| Formula | Symmetry | Functional | Occupation n_5d per Ir atom | Occupied Ir 5d band center relative to the Fermi level [eV] | Occupation n_4d per Pd atom | Occupied Pd 4d band center relative to the Fermi level [eV] | Occupation n_4s per Ga atom | Occupied Ga 4s band center relative to the Fermi level [eV] |
|---|---|---|---|---|---|---|---|---|
| tetragonal IrPdGa2 | P4/mmm, #123 | DFT-r2SCAN | 8.1 | -3.38 | 9.3 | -3.77 | 1.0 | -8.05 |